- orthorhombic ordered Hg<sub>0.5</sub>Cd<sub>0.5</sub>Te in Pnma, at 300 kelvin: r2SCAN+rVV10 frequency below which heat is carried (50%) 19 cm-1, frequency below which heat is carried (90%) 47 cm-1
- K2Sc2SnS6 in C2/m, at 600 K: r2SCAN+rVV10 frequency below which heat is carried (50%) 51 cm-1, frequency below which heat is carried (90%) 222 cm-1
- Pd3(AsO4)2 in P-1, at 600 K: DFT-r2SCAN frequency below which heat is carried (50%) 50 cm-1, frequency below which heat is carried (90%) 140 cm-1
- orthorhombic AgMnPdO<sub>4</sub> in Imma, at 600 kelvin: r2SCAN+U frequency below which heat is carried (50%) 61 cm-1, frequency below which heat is carried (90%) 316 cm-1
- tetragonal Cs<sub>2</sub>V<sub>4</sub>O<sub>9</sub> in P4<sub>2</sub>/m, at 300 kelvin: r2SCAN+U frequency below which heat is carried (50%) 72 cm-1, frequency below which heat is carried (90%) 494 cm-1
- BaLa2IrO6(O2) in P2/m, at 600 K: DFT-r2SCAN frequency below which heat is carried (50%) 60 cm-1, frequency below which heat is carried (90%) 320 cm-1
- tetragonal Ca<sub>3</sub>Mn<sub>2</sub>Ge<sub>3</sub>O<sub>12</sub> garnet, at 600 kelvin: r2SCAN+U frequency below which heat is carried (50%) 53 cm-1, frequency below which heat is carried (90%) 200 cm-1
- La2W2O9 in P-1, at 300 K: DFT-r2SCAN frequency below which heat is carried (50%) 51 cm-1, frequency below which heat is carried (90%) 290 cm-1
- Ca3Se2S in P-3m1, at 300 K: r2SCAN+rVV10 frequency below which heat is carried (50%) 80 cm-1, frequency below which heat is carried (90%) 157 cm-1
- orthorhombic scandium vanadate in Cmcm, at 600 kelvin: DFT-r2SCAN frequency below which heat is carried (50%) 88 cm-1, frequency below which heat is carried (90%) 318 cm-1
- TbMoO4F in P2_1/c, no. 14, at 300 K: DFT-r2SCAN frequency below which heat is carried (50%) 44 cm-1, frequency below which heat is carried (90%) 214 cm-1
- rhombohedral PbBi<sub>6</sub>Te<sub>10</sub> in R-3m, at 300 kelvin: r2SCAN+rVV10 frequency below which heat is carried (50%) 30 cm-1, frequency below which heat is carried (90%) 84 cm-1
- orthorhombic Ba<sub>2</sub>LuInSe<sub>5</sub> in Cmc2<sub>1</sub>, at 300 kelvin: r2SCAN+rVV10 frequency below which heat is carried (50%) 34 cm-1, frequency below which heat is carried (90%) 89 cm-1
- monoclinic BaMg<sub>3</sub>(P<sub>2</sub>O<sub>7</sub>)<sub>2</sub> in P2<sub>1</sub>/c, at 300 kelvin: DFT-r2SCAN frequency below which heat is carried (50%) 56 cm-1, frequency below which heat is carried (90%) 207 cm-1
- melilite-type Ba<sub>2</sub>MnSi<sub>2</sub>O<sub>7</sub>, at 300 kelvin: r2SCAN+U frequency below which heat is carried (50%) 42 cm-1, frequency below which heat is carried (90%) 153 cm-1
- rhombohedral Ni<sub>2</sub>FeSbO<sub>6</sub> in R3, at 300 kelvin: r2SCAN+U frequency below which heat is carried (50%) 74 cm-1, frequency below which heat is carried (90%) 176 cm-1
- rhombohedral AlGeS in R-3m, at 600 kelvin: r2SCAN+rVV10 frequency below which heat is carried (50%) 68 cm-1, frequency below which heat is carried (90%) 175 cm-1
- tetragonal Rb<sub>2</sub>ScSi<sub>4</sub>O<sub>10</sub>F in I4/m, at 600 kelvin: DFT-r2SCAN frequency below which heat is carried (50%) 131 cm-1, frequency below which heat is carried (90%) 469 cm-1
- Na4Al3Si3O12Cl in P-43n, at 300 K: DFT-r2SCAN frequency below which heat is carried (50%) 45 cm-1, frequency below which heat is carried (90%) 145 cm-1
- monoclinic KNdGeS<sub>4</sub> in P2<sub>1</sub>, at 600 kelvin: r2SCAN+rVV10 frequency below which heat is carried (50%) 32 cm-1, frequency below which heat is carried (90%) 141 cm-1
- CaZn7O8 in P3m1, at 300 K: DFT-r2SCAN frequency below which heat is carried (50%) 64 cm-1, frequency below which heat is carried (90%) 154 cm-1
- monoclinic Sr<sub>2</sub>TaN<sub>3</sub> in C2/c, at 300 kelvin: DFT-r2SCAN frequency below which heat is carried (50%) 47 cm-1, frequency below which heat is carried (90%) 168 cm-1
- rhombohedral scandium chloride in R-3, at 300 kelvin: r2SCAN+rVV10 frequency below which heat is carried (50%) 47 cm-1, frequency below which heat is carried (90%) 124 cm-1
- monoclinic BaSr<sub>5</sub>S<sub>6</sub> in C2/m, at 300 kelvin: r2SCAN+rVV10 frequency below which heat is carried (50%) 48 cm-1, frequency below which heat is carried (90%) 128 cm-1